Calculated properties

According to r2SCAN+rVV10, H₂Se on clean Ir(111) (undissociated, 0.98 molecules/nm²) (remark: at best metastable, as a reacted form is lower in r2SCAN+rVV10) has a shortest bond from adsorbate Se to surface Ir of 2.45 Å and a largest change in Se-H bond length on adsorption of 0.020 Å.